Task: estimate the r2SCAN result for orthorhombic AgPSe (#62).
Answer: 11 component of the elastic stiffness tensor in Voigt notation 108 GPa, 12 component of the elastic stiffness tensor in Voigt notation 26.2 GPa, 13 component of the elastic stiffness tensor in Voigt notation 56.9 GPa, 22 component of the elastic stiffness tensor in Voigt notation 71.9 GPa, 23 component of the elastic stiffness tensor in Voigt notation 32.8 GPa and 33 component of the elastic stiffness tensor in Voigt notation 82.0 GPa

Q: What does r2SCAN give for orthorhombic WMnCo (#74)?
A: The 11 component of the elastic stiffness tensor in Voigt notation is 445 GPa, the 12 component of the elastic stiffness tensor in Voigt notation is 109 GPa, the 13 component of the elastic stiffness tensor in Voigt notation is 158 GPa, the 22 component of the elastic stiffness tensor in Voigt notation is 500 GPa, the 23 component of the elastic stiffness tensor in Voigt notation is 129 GPa and the 33 component of the elastic stiffness tensor in Voigt notation is 458 GPa.

Q: What does r2SCAN give for tetragonal BaRhIrGa<sub>2</sub> (#119)?
A: The 11 component of the elastic stiffness tensor in Voigt notation is 159 GPa, the 12 component of the elastic stiffness tensor in Voigt notation is 51.5 GPa, the 13 component of the elastic stiffness tensor in Voigt notation is 37.0 GPa, the 33 component of the elastic stiffness tensor in Voigt notation is 60.2 GPa, the 44 component of the elastic stiffness tensor in Voigt notation is 41.1 GPa and the 66 component of the elastic stiffness tensor in Voigt notation is 54.5 GPa.

Q: What does r2SCAN give for ScRe2O6 (P21/c)?
A: The 44 component of the elastic stiffness tensor in Voigt notation is 224 GPa, the 55 component of the elastic stiffness tensor in Voigt notation is 118 GPa, the 66 component of the elastic stiffness tensor in Voigt notation is 163 GPa, the 15 component of the elastic stiffness tensor in Voigt notation is 46.4 GPa, the 25 component of the elastic stiffness tensor in Voigt notation is -36.2 GPa and the 35 component of the elastic stiffness tensor in Voigt notation is 25.9 GPa.

Task: estimate the r2SCAN+rVV10 result for monoclinic C<sub>4</sub>H<sub>14</sub>N<sub>2</sub>O<sub>11</sub>S<sub>2</sub>U (#15).
Answer: 46 component of the elastic stiffness tensor in Voigt notation -6.0 GPa

Task: estimate the r2SCAN+rVV10 result for hexagonal SrNi (#194).
Answer: 11 component of the elastic stiffness tensor in Voigt notation 75.9 GPa, 12 component of the elastic stiffness tensor in Voigt notation 25.9 GPa, 13 component of the elastic stiffness tensor in Voigt notation 8.4 GPa, 33 component of the elastic stiffness tensor in Voigt notation 44.3 GPa and 44 component of the elastic stiffness tensor in Voigt notation 3.9 GPa

Q: What does r2SCAN give for X2-scandium monosilicate (#15)?
A: The 46 component of the elastic stiffness tensor in Voigt notation is 10.3 GPa.

Q: What does r2SCAN give for Ba4Zn2Ga3 (C2/m)?
A: The 11 component of the elastic stiffness tensor in Voigt notation is 39.2 GPa, the 12 component of the elastic stiffness tensor in Voigt notation is 12.2 GPa, the 13 component of the elastic stiffness tensor in Voigt notation is 15.4 GPa, the 22 component of the elastic stiffness tensor in Voigt notation is 52.8 GPa, the 23 component of the elastic stiffness tensor in Voigt notation is 16.8 GPa and the 33 component of the elastic stiffness tensor in Voigt notation is 40.9 GPa.

Task: estimate the r2SCAN result for monoclinic strontium dioxide (SrO<sub>2</sub>) (#15).
Answer: 46 component of the elastic stiffness tensor in Voigt notation -8.1 GPa

Task: estimate the r2SCAN result for tetragonal Ti<sub>3</sub>Nb<sub>2</sub>Rh<sub>2</sub> (#139).
Answer: 11 component of the elastic stiffness tensor in Voigt notation 247 GPa, 12 component of the elastic stiffness tensor in Voigt notation 175 GPa, 13 component of the elastic stiffness tensor in Voigt notation 122 GPa, 33 component of the elastic stiffness tensor in Voigt notation 283 GPa, 44 component of the elastic stiffness tensor in Voigt notation 59.1 GPa and 66 component of the elastic stiffness tensor in Voigt notation 56.5 GPa

Q: What does r2SCAN give for orthorhombic CeNiSnH (#62)?
A: The 44 component of the elastic stiffness tensor in Voigt notation is 52.5 GPa, the 55 component of the elastic stiffness tensor in Voigt notation is 41.2 GPa and the 66 component of the elastic stiffness tensor in Voigt notation is 53.9 GPa.

Q: What does r2SCAN give for monoclinic Na<sub>2</sub>Cu<sub>4</sub>S<sub>3</sub> (#12)?
A: The 46 component of the elastic stiffness tensor in Voigt notation is -2.2 GPa.

Task: estimate the r2SCAN result for tetragonal VNi<sub>9</sub>Sn<sub>2</sub> (#123).
Answer: 11 component of the elastic stiffness tensor in Voigt notation 292 GPa, 12 component of the elastic stiffness tensor in Voigt notation 154 GPa, 13 component of the elastic stiffness tensor in Voigt notation 158 GPa, 33 component of the elastic stiffness tensor in Voigt notation 283 GPa, 44 component of the elastic stiffness tensor in Voigt notation 112 GPa and 66 component of the elastic stiffness tensor in Voigt notation 117 GPa

Q: What does r2SCAN+rVV10 give for monoclinic AgSbTe (#12)?
A: The 46 component of the elastic stiffness tensor in Voigt notation is 18.3 GPa.

Task: estimate the r2SCAN+rVV10 result for orthorhombic InCrS<sub>3</sub> (#36).
Answer: 44 component of the elastic stiffness tensor in Voigt notation 6.8 GPa, 55 component of the elastic stiffness tensor in Voigt notation 39.1 GPa and 66 component of the elastic stiffness tensor in Voigt notation 20.4 GPa

Q: What does r2SCAN give for CaCuCrS3 (P21/m)?
A: The 11 component of the elastic stiffness tensor in Voigt notation is 85.9 GPa, the 12 component of the elastic stiffness tensor in Voigt notation is 39.3 GPa, the 13 component of the elastic stiffness tensor in Voigt notation is 57.3 GPa, the 22 component of the elastic stiffness tensor in Voigt notation is 165 GPa, the 23 component of the elastic stiffness tensor in Voigt notation is 41.3 GPa and the 33 component of the elastic stiffness tensor in Voigt notation is 134 GPa.

Q: What does r2SCAN give for triclinic VW<sub>4</sub>Mo<sub>2</sub> (#2)?
A: The 44 component of the elastic stiffness tensor in Voigt notation is 133 GPa, the 55 component of the elastic stiffness tensor in Voigt notation is 149 GPa, the 66 component of the elastic stiffness tensor in Voigt notation is 149 GPa, the 14 component of the elastic stiffness tensor in Voigt notation is -0.1 GPa, the 15 component of the elastic stiffness tensor in Voigt notation is 0.7 GPa and the 16 component of the elastic stiffness tensor in Voigt notation is -0.8 GPa.

Q: What does r2SCAN give for tetragonal Ti<sub>4</sub>NbN<sub>4</sub> (#87)?
A: The 16 component of the elastic stiffness tensor in Voigt notation is 26.1 GPa.

Task: estimate the r2SCAN result for orthorhombic Ba<sub>2</sub>Pd<sub>2</sub>Al (#43).
Answer: 11 component of the elastic stiffness tensor in Voigt notation 47.6 GPa, 12 component of the elastic stiffness tensor in Voigt notation 44.2 GPa, 13 component of the elastic stiffness tensor in Voigt notation 27.2 GPa, 22 component of the elastic stiffness tensor in Voigt notation 74.5 GPa, 23 component of the elastic stiffness tensor in Voigt notation 34.9 GPa and 33 component of the elastic stiffness tensor in Voigt notation 65.5 GPa

Task: estimate the r2SCAN+rVV10 result for tetragonal FeRhSe<sub>2</sub> (#115).
Answer: 11 component of the elastic stiffness tensor in Voigt notation 102 GPa, 12 component of the elastic stiffness tensor in Voigt notation 54.5 GPa, 13 component of the elastic stiffness tensor in Voigt notation 20.6 GPa, 33 component of the elastic stiffness tensor in Voigt notation 40.8 GPa, 44 component of the elastic stiffness tensor in Voigt notation 13.8 GPa and 66 component of the elastic stiffness tensor in Voigt notation 55.4 GPa

Task: estimate the r2SCAN+rVV10 result for hexagonal Y<sub>6</sub>WTe<sub>2</sub> (#189).
Answer: 11 component of the elastic stiffness tensor in Voigt notation 103 GPa, 12 component of the elastic stiffness tensor in Voigt notation 50.2 GPa, 13 component of the elastic stiffness tensor in Voigt notation 38.5 GPa, 33 component of the elastic stiffness tensor in Voigt notation 82.2 GPa and 44 component of the elastic stiffness tensor in Voigt notation 49.5 GPa

Task: estimate the r2SCAN+rVV10 result for triclinic C<sub>12</sub>H<sub>30</sub>N<sub>4</sub>O<sub>4</sub> (#2).
Answer: 44 component of the elastic stiffness tensor in Voigt notation 12.0 GPa, 55 component of the elastic stiffness tensor in Voigt notation 5.5 GPa, 66 component of the elastic stiffness tensor in Voigt notation 8.2 GPa, 14 component of the elastic stiffness tensor in Voigt notation 7.5 GPa, 15 component of the elastic stiffness tensor in Voigt notation -3.3 GPa and 16 component of the elastic stiffness tensor in Voigt notation -5.7 GPa

Q: What does r2SCAN give for orthorhombic La<sub>2</sub>RhIrGa<sub>4</sub> (#38) (remark: elastically unstable)?
A: The 11 component of the elastic stiffness tensor in Voigt notation is 94.7 GPa, the 12 component of the elastic stiffness tensor in Voigt notation is 106 GPa, the 13 component of the elastic stiffness tensor in Voigt notation is 67.0 GPa, the 22 component of the elastic stiffness tensor in Voigt notation is 163 GPa, the 23 component of the elastic stiffness tensor in Voigt notation is 72.9 GPa and the 33 component of the elastic stiffness tensor in Voigt notation is 88.0 GPa.

Task: estimate the r2SCAN result for orthorhombic BaAuAl<sub>2</sub> (#63).
Answer: 44 component of the elastic stiffness tensor in Voigt notation 22.0 GPa, 55 component of the elastic stiffness tensor in Voigt notation 49.6 GPa and 66 component of the elastic stiffness tensor in Voigt notation 18.8 GPa

Task: estimate the r2SCAN result for orthorhombic Hf<sub>3</sub>CP (#63).
Answer: 11 component of the elastic stiffness tensor in Voigt notation 359 GPa, 12 component of the elastic stiffness tensor in Voigt notation 109 GPa, 13 component of the elastic stiffness tensor in Voigt notation 101 GPa, 22 component of the elastic stiffness tensor in Voigt notation 260 GPa, 23 component of the elastic stiffness tensor in Voigt notation 124 GPa and 33 component of the elastic stiffness tensor in Voigt notation 343 GPa

Q: What does r2SCAN give for La3Ru2B2N3 (I4/mmm)?
A: The 11 component of the elastic stiffness tensor in Voigt notation is 233 GPa, the 12 component of the elastic stiffness tensor in Voigt notation is 150 GPa, the 13 component of the elastic stiffness tensor in Voigt notation is 116 GPa, the 33 component of the elastic stiffness tensor in Voigt notation is 277 GPa, the 44 component of the elastic stiffness tensor in Voigt notation is 71.4 GPa and the 66 component of the elastic stiffness tensor in Voigt notation is 76.6 GPa.

Task: estimate the r2SCAN result for Hf2Ti3Zn3 (Pmmm).
Answer: 44 component of the elastic stiffness tensor in Voigt notation 81.9 GPa, 55 component of the elastic stiffness tensor in Voigt notation 92.0 GPa and 66 component of the elastic stiffness tensor in Voigt notation 50.9 GPa

Task: estimate the r2SCAN result for Y3Pd4Ga4 (Immm).
Answer: 11 component of the elastic stiffness tensor in Voigt notation 166 GPa, 12 component of the elastic stiffness tensor in Voigt notation 96.9 GPa, 13 component of the elastic stiffness tensor in Voigt notation 69.5 GPa, 22 component of the elastic stiffness tensor in Voigt notation 135 GPa, 23 component of the elastic stiffness tensor in Voigt notation 88.1 GPa and 33 component of the elastic stiffness tensor in Voigt notation 162 GPa

Task: estimate the r2SCAN result for orthorhombic V<sub>2</sub>MoSi<sub>6</sub> (#21).
Answer: 11 component of the elastic stiffness tensor in Voigt notation 406 GPa, 12 component of the elastic stiffness tensor in Voigt notation 64.4 GPa, 13 component of the elastic stiffness tensor in Voigt notation 87.3 GPa, 22 component of the elastic stiffness tensor in Voigt notation 410 GPa, 23 component of the elastic stiffness tensor in Voigt notation 93.8 GPa and 33 component of the elastic stiffness tensor in Voigt notation 470 GPa

Task: estimate the r2SCAN+U result for GaV3O8 (Cm).
Answer: 44 component of the elastic stiffness tensor in Voigt notation 51.6 GPa, 55 component of the elastic stiffness tensor in Voigt notation 65.7 GPa, 66 component of the elastic stiffness tensor in Voigt notation 56.6 GPa, 15 component of the elastic stiffness tensor in Voigt notation 1.6 GPa, 25 component of the elastic stiffness tensor in Voigt notation -10.1 GPa and 35 component of the elastic stiffness tensor in Voigt notation 3.7 GPa

Q: What does r2SCAN give for Ti3C2N (Immm)?
A: The 11 component of the elastic stiffness tensor in Voigt notation is 560 GPa, the 12 component of the elastic stiffness tensor in Voigt notation is 133 GPa, the 13 component of the elastic stiffness tensor in Voigt notation is 135 GPa, the 22 component of the elastic stiffness tensor in Voigt notation is 569 GPa, the 23 component of the elastic stiffness tensor in Voigt notation is 132 GPa and the 33 component of the elastic stiffness tensor in Voigt notation is 559 GPa.

Task: estimate the r2SCAN result for tetragonal Ag<sub>3</sub>SbS<sub>4</sub> (#121).
Answer: 11 component of the elastic stiffness tensor in Voigt notation 62.5 GPa, 12 component of the elastic stiffness tensor in Voigt notation 49.5 GPa, 13 component of the elastic stiffness tensor in Voigt notation 49.1 GPa, 33 component of the elastic stiffness tensor in Voigt notation 63.8 GPa, 44 component of the elastic stiffness tensor in Voigt notation 15.9 GPa and 66 component of the elastic stiffness tensor in Voigt notation 18.8 GPa